First-principles data

DFT (r2SCAN) run on Pt2 Ta1 (Cmcm, orthorhombic) finished: longest Pt–X distance (X = first-shell neighbor) = 3.192 Å